Simulation summary

DFT (r2SCAN) run on InGaZnO₄ in the amorphous state, Ga atom (bonded to 4 O; 2.80 Å from the defect) at an O vacancy (charge +2; the missing O was bonded to 1 In, 2 Ga and 1 Zn; nearest metals Ga at 2.3 Å, In at 2.4 Å, Ga at 2.5 Å, Ga at 2.8 Å and Zn at 2.9 Å) (remark: such values missed their lab check; a learned potential made the glass) finished: ⁷¹Ga quadrupolar coupling constant C_Q = 12.9 MHz, electric field gradient asymmetry parameter = 0.28